RPBE run on Ru migration along the Ti-terminated Ir(111)/TiN(111) coincidence interface, matched at 16:13 surface cells, rotated by 13.9°, TiN strained by 0.8% and 0.8% (remark: the same calculation in r2SCAN missed its lab check; an idealized interface; metastable, as the host can rebuild around the defect) finished: E_m of the Ru–vacancy complex on Ir sites, ∥ [1̄01] = 2.67 eV, E_m of the Ru–vacancy complex on Ir sites, ∥ [12̄1] = 2.67 eV